compound & space group & system & method & remark & energy of substitution [eV] \\
\hline
ramsdellite TiO2 & Pnma & Ir substituting for Ti, 1 in 8 & r²SCAN & - & 8.05 \\
Ta3W2 & I4/mmm & Mo substituting for W, 1 in 10 & PET-MAD-S 1.6 (machine-learned potential) & - & -0.22 \\
BiLaO2Te & I4mm, #107 & germanium substitutional on bismuth (Ge(Bi)), 1 of 5 replaced & r²SCAN & - & 0.97 \\
Cu2Ge2U & I4/mmm, #139 & yttrium substitutional on uranium (Y(U)), 1 of 5 replaced & r²SCAN & doubtful: it includes the strain energy of another functional's geometry & -1.19 \\
Pt4S4Se3Te & Pm, #6 & chlorine substitutional on sulfur (Cl(S)) (site 3 of 4), 1 of 8 replaced & r2SCAN+D3(BJ)-ATM & doubtful: it includes the strain energy of another functional's geometry & 0.39 \\
Co2Si & Pnma & Mn substituting for Co (site 1 of 2), 1 in 16 & r²SCAN & - & -0.39 \\
Ag2CdSe4Sn & Pm, #6 & indium substitutional on cadmium (In(Cd)), 1 of 4 replaced & vdW-DF2 & doubtful: it includes the strain energy of another functional's geometry & -0.41 \\
GaIn7S4Se4 & P3m1, #156 & iodine substitutional on sulfur (I(S)) (site 2 of 4), 1 of 12 replaced & r2SCAN+rVV10 & - & 1.56 \\
Al4Cu4Ta3W & Cm, #8 & niobium substitutional on tantalum (Nb(Ta)) (next to 7 Al, 5 Cu, 1 Ta and 3 W), 1 of 9 replaced & MACE-MPA-0 (machine-learned potential) & - & -0.07 \\
AsIn7N3P3 & Cm, #8 & zinc substitutional on indium (Zn(In)) (site 3 of 7), 1 of 14 replaced & PET-OMAD-S (machine-learned potential) & - & 0.22 \\
Co2HfNiSi5 & P3m1, #156 & germanium substitutional on silicon (Ge(Si)) (site 5 of 5), 1 of 20 replaced & SevenNet-0 (machine-learned potential) & - & 0.42 \\
D019 YAl3 & P63/mmc & Ga substituting for Al, 1 in 18 & rev-vdW-DF2 & doubtful: it includes the strain energy of another functional's geometry & -0.10 \\
Ag5Au7 & C2/m, #12 & palladium substitutional on silver (Pd(Ag)) (next to 5 Ag and 7 Au), 1 of 15 replaced & HSE06 & doubtful & -0.30 \\
AuBaGaZn2 & I4mm, #107 & hafnium substitutional on barium (Hf(Ba)), 1 of 5 replaced & HSE06 & - & 1.71 \\
Al2CuLiSe4 & I-4, #82 & lead substitutional on lithium (Pb(Li)), 1 of 8 replaced & HSE06 & doubtful & 4.48 \\
Al6CuNiPt2 & Cm, #8 & manganese substitutional on platinum (Mn(Pt)) (next to 8 Al, 2 Cu and 1 Pt), 1 of 6 replaced & HSE06 & - & 4.67 \\
CdHgMg2Se4 & I-42m, #121 & gallium substitutional on mercury (Ga(Hg)), 1 of 4 replaced & BLYP+D3 & doubtful: it includes the strain energy of another functional's geometry & -0.33 \\
NbRu3 & I4/mmm, #139 & cobalt substitutional on ruthenium (Co(Ru)) (site 2 of 2), 1 of 24 replaced & PBEsol & - & -0.04 \\
Co2CuNb & Fm-3m, #225 & gold substitutional on copper (Au(Cu)), 1 of 8 replaced & LAK & doubtful: it includes the strain energy of another functional's geometry & 0.49 \\
As3GaIn5P3 & Pm, #6 & magnesium substitutional on indium (Mg(In)) (site 2 of 5), 1 of 10 replaced & BLYP & doubtful: it includes the strain energy of another functional's geometry & -0.41 \\
CaGaSiZn2 & I-4m2, #119 & lead substitutional on gallium (Pb(Ga)), 1 of 5 replaced & HSE06 & doubtful & 0.92 \\
B2 RuV & - & lithium substitutional on vanadium (Li(V)), 1 of 16 replaced & r2SCAN-L & doubtful: it includes the strain energy of another functional's geometry & -0.90 \\
In6Zr & Fm-3m, #225 & silver substitutional on indium (Ag(In)), 1 of 24 replaced & PET-OMat-S (machine-learned potential) & - & -0.35 \\
F6Na2Sn & P-31m, #162 & lead substitutional on sodium (Pb(Na)), 1 of 6 replaced & MS-B86bl & doubtful: it includes the strain energy of another functional's geometry & 4.14 \\